TaTiV3W (R3m) / RPA@r2SCAN / enthalpy of mixing ΔH_mix from the R-3m end members Ta2V3W and Ti2V3W 1.530 meV per atom